Calculated properties

[r²SCAN ΔSCF] cubic boron arsenide, arsenic-beryllium pair (As_{B}–Be_{B}), charge +1, atom: Be with 4 As at 2.12 to 2.13 Å, part of the defect (remark: such values missed their lab check, which had only other elements; one k-point can split like atoms by about 0.3 eV; functionals differ on Be's initial-state shifts): Be 1s BE shift due to initial-state effects, relative to the Be-on-B defect at q = -1 = 0.91 eV, final-state screening term in ΔEB(Be 1s) relative to Be_B(q = -1) = 0.00 eV
[r²SCAN ΔSCF] 4H-silicon carbide, beryllium-oxygen pair (Be_{Si}–Oᵢ), 4H polytype, charge -2, on the Si site with 4 C at 1.89 to 1.90 Å, atom: Be with 1 O at 1.53 Å and 3 C at 1.86 to 1.87 Å, part of the defect (remark: such values missed their lab check, which had only other elements; functionals differ on Be's initial-state shifts): Be 1s BE shift due to initial-state effects, relative to the Be-on-Si defect at q = -2 = -0.34 eV, final-state screening term in ΔEB(Be 1s) relative to Be_Si(q = -2) = 0.30 eV